| crystal | space group | functional | formation energy per atom [eV atom⁻¹] |
|---|---|---|---|
| NaAuBr2 | R-3m | GGA-PBE | -0.83 |